DFT results

crystal  space group  system  method  remark  result
PuSb  Fm-3m  (001) surface, 15.4 Å film  DFT-PBEsol  -  mean distance to the closest neighbouring atom 3.052 angstrom; height difference between the highest and lowest nuclei in the film 12.51 angstrom; smallest interatomic separation 3.019 angstrom
monoclinic Zr$_2$TiC$_2$  C2/m  (010) facet, t$_{film}$ = 4.7 Å  r²SCAN+SOC  -  calculated bandgap 0.00 eV
tetragonal Ta$_2$NbGa$_2$  P4/mbm  tungsten at the tantalum position, site fraction 1/12  DFT (r2SCAN)  -  DOS within ~0.4 eV of E$_F$ 0.332 states/eV per atom
La2FeCoO6  R-3  (11-20) surface, 5.4 Å film  hybrid DFT (HSE06)  -  specific surface energy 0.95 J/m²
hexagonal ZnTe (zinc telluride)  P6$_4$22  tin at the tellurium position, site fraction 1/12  DFT-PBEsol  -  a-axis length 4.281 angstrom; cell length c 9.489 angstrom; average bond length at the dopant site (4 nearest neighbors) 2.622 angstrom; relative change in mean atomic volume -0.015 %
tetragonal YScSi  I4/mmm  (100) facet, t$_{film}$ = 6.3 Å  DFT-PBEsol  -  E$_{vac}$ − E$_F$ 3.36 eV
Co2NbGe2  I4/mmm  -  hybrid DFT (HSE06)  -  DOS within ~0.4 eV of E$_F$ 0.365 states/eV per atom; Voigt–Reuss–Hill shear modulus 86.96 GPa; Young's modulus E in the Hill approximation 228.4 GPa; Poisson's ratio from the Hill-averaged bulk and shear moduli 0.313; longitudinal acoustic velocity (polycrystalline average) 6.042 km s⁻¹; S-wave velocity of the polycrystalline material 3.151 km s⁻¹
chalcopyrite CuBSe2  I-42d  Sn substituting for Cu, 1 in 8  DFT-PBEsol  -  calculated largest E$_g$ near the Fermi energy 0.244 eV; calculated HOMO-LUMO energy gap ΔE$_{HL}$ 0.000 eV
trigonal MoRuIrO$_6$  P3m1  -  hybrid DFT (HSE06)  -  largest atomic spin magnetic moment 1.790 μ_B
InAl4P2As3  Cm  -  DFT-PBEsol  -  cell volume per atom 22.8 Å3/atom
orthorhombic La$_2$InGe  Amm2  (110) facet, t$_{film}$ = 9.4 Å  DFT-PBEsol  -  E$_{vac}$ − E$_F$ 3.31 eV
YRhZn4  F-43m  -  PET-OMat-S (machine-learned potential)  -  ΔE$_f$ -0.47 eV atom⁻¹
orthorhombic Na$_2$Ga$_2$GeS$_6$  Fdd2  neutral missing gallium atom, relative to the pure elements, supercell of 44 atoms  DFT (LDA)  doubtful: it includes the strain energy of another functional's geometry  defect formation energy 4.15 eV
trigonal InAl$_3$As$_3$Sb  P3m1  neutral antimony-on-arsenic antisite (next to 4 Al), supercell size: 32 atoms  GW (G0W0 from r²SCAN)  -  calculated largest E$_g$ near the Fermi energy 1.347 eV; calculated HOMO-LUMO energy gap ΔE$_{HL}$ 1.347 eV
AgCu2PS4  Pmn21  Fe substituting for Cu, 1 in 8  DFT (r2SCAN)  -  a-axis length 7.644 angstrom; lattice parameter b 6.288 angstrom; cell length c 6.170 angstrom; average bond length at the dopant site (4 nearest neighbors) 2.285 angstrom; relative change in mean atomic volume 0.371 %
hexagonal YbAuIn  P$\bar{6}$2m  (10$\bar{1}$0) facet, t$_{film}$ = 13.5 Å  DFT (r2SCAN)  -  E$_{vac}$ − E$_F$ 3.31 eV
monoclinic Ba$_2$Sn$_3$S$_8$  C2/m  -  DFT (r2SCAN)  -  a-axis length 15.02 angstrom; lattice parameter b 7.683 angstrom; cell length c 6.609 angstrom
tetragonal Cu$_6$MnWSe$_8$  P$\bar{4}$m2  phosphorus at the selenium position (next to 3 Cu and 1 Mn), site fraction 1/16  PBEsol+DMFT  -  largest lasting magnetic moment of any d shell in the paramagnetic regime 3.634 μ_B; largest instantaneous d-electron local moment 3.846 μ_B
orthorhombic KNa$_4$I$_5$  Immm  calcium at the potassium position, site fraction 1/5  DFT-PBEsol  doubtful  substitution energy 1.16 eV
Sr2NiTaO6  I4/m  neutral Ni vacancy, 40-atom cell, from the pure elements  DFT-PBEsol  -  defect formation energy 4.50 eV
rhombohedral SrCaPI  R3m  -  revTPSS  -  calculated largest E$_g$ near the Fermi energy 1.646 eV; calculated HOMO-LUMO energy gap ΔE$_{HL}$ 1.646 eV
cubic TaW$_2$Mo  Fm$\bar{3}$m  (110) facet, t$_{film}$ = 9.0 Å  r²SCAN+SOC  -  calculated bandgap 0.00 eV
BeCd4Se5  I-4  As substituting for Se (next to 4 Cd), 1 in 15  r²SCAN+D3(BJ)-ATM  -  cell spin magnetic moment 0.999 μ_B; largest atomic spin magnetic moment 0.309 μ_B
Ti2NAs  R3m  (11-20) surface, 6.3 Å film  DFT (LDA)  -  calculated bandgap 0.00 eV
Au4Ag  I4/mmm  neutral Au vacancy (next to 12 Au), 25-atom cell  DFT-PBEsol  -  DOS within ~0.4 eV of E$_F$ 0.260 states/eV per atom
orthorhombic Ti$_3$Zn$_2$Ga  Cmmm  -  HSE12s+SOC  -  DOS within ~0.2 eV of E$_F$ 0.657 states/eV per atom
orthorhombic PtS$_2$ (platinum disulfide)  Pbca  free-standing 2D crystal, 1-layer slab  rev-vdW-DF2  -  electron affinity 3.95 eV
half-Heusler YbPtSb  -  (110) facet, t$_{film}$ = 9.2 Å  SOGGA  4f levels left out  calculated bandgap 0.00 eV
ZrPd2O6  P-31m  -  DFT-PBEsol  doubtful  electron effective mass m* 0.81 m_0
rhombohedral NbW$_2$B$_6$  R$\bar{3}$m  -  PET-OMAD-S (machine-learned potential)  -  cell volume per atom 8.8 Å3/atom
tetragonal LiMnAs  P4/nmm  neutral manganese-on-lithium antisite, supercell size: 24 atoms  DFT-PBEsol  -  average outward displacement of the defect's nearest neighbors -0.037 angstrom; largest displacement of a host atom 0.074 angstrom
orthorhombic InGa$_3$AlP$_3$As$_2$  C222  -  SG4  -  electron effective mass m* 0.09 m_0